Computed values

Calculations on AgHf7O16 (P1) with DFT (r2SCAN) yield a bulk modulus B_0 of 208 GPa.